Q: What does HSE06 (relaxed in HSE06) give for interstitial O in amorphous In-Ga-Zn oxide (In:Ga:Zn = 2:3:1) (at a site where it rests at charge 0 as a peroxide ion, with O bonded to In at 2.10 Å, In at 2.13 Å, and O bonded to Ga at 1.91 Å, In at 2.33 Å, Fermi level at the conduction band minimum, against ½O2) (remark: a learned potential made the glass; not checked against measurements, and a related check on crystals missed; one site in one model)?
A: The formation energy in charge state 0 is 1.06 eV and the formation energy in charge state -2 is -1.04 eV.

Q: What does DFT-r2SCAN give for the complex formed by a substitutional Be impurity at the Ga site and a substitutional O impurity at the N site in gallium(III) nitride (GaN) (charge 0, C3v symmetry, local vibrational mode: the 3rd highest of 4, 2-fold degenerate, in a phonon gap) (remark: its lab check passed, but had no case like this)?
A: The harm. freq. is 465 cm^-1 and the ¹⁸O-labelled mode wavenumber in the harmonic approximation (label replacing the ¹⁶O of the defect) is 460 cm^-1.

Q: What does r²SCAN + spin-orbit coupling give for B2 ScIr (structure optimized with r2SCAN)?
A: The resistivity–mean free path product, constant-λ approximation is 38.7 ×10⁻¹⁶ Ω m².

Q: What does detailed balance with unit sticking on r²SCAN+rVV10//rev-vdW-DF2 give for MoCl3(ads) on the mixed Mo–Si termination of tetragonal MoSi2(110) (remark: the same calculation in rev-vdW-DF2 missed its lab check on binding energies)?
A: The log10(k_des/s⁻¹) at 200 °C is -32.2, the log10(k_des/s⁻¹) at 300 °C is -23.5 and the log10(k_des/s⁻¹) at 400 °C is -17.4.

Q: What does CCSD(T)//ωB97X-D3(BJ) give for the reaction GaH2(OH)(g) + e⁻ → GaH(OH)⁻(g) + H(g) (remark: not checked against measurements)?
A: The thermochemical onset at 0 K is 1.95 eV.

Task: estimate the PBEsol ΔSCF on r²SCAN geometries result for the complex formed by a substitutional N impurity at the As site and a substitutional O impurity at the As site in gallium(III) arsenide (GaAs) (charge +1, atom: N with 4 Ga at 1.97 to 2.11 Å, part of the defect) (remark: such values missed their lab check; one k-point can split like atoms by about 0.3 eV).
Answer: N 1s core-level binding energy shift relative to substitutional N on the As site in charge state 0 0.31 eV

Task: estimate the HSE06-D3//r²SCAN+rVV10 result for HBr adsorbed on 4H-SiC(0001) with monolayer H termination of the top Si atoms (molecularly adsorbed at 1.02 per nm²) (remark: not checked against measurements).
Answer: E_slab+ads − E_slab − E_ads,free -0.20 eV

Q: What does r²SCAN + Landauer transport give for the Σ21 (4-21)[11-2] symmetric tilt grain boundary in bcc Nb (remark: this method missed its lab check)?
A: The Sharvin-corrected specific resistance is 0.575 fΩ m², the average electron reflection coefficient is 52.1 % and the G/A (Landauer) is 0.9064 ×10¹⁵ S/m².